PBEsol predicts that Si: silicon with 3 H added, structure 58434e has an E − E_start of -0.70 eV.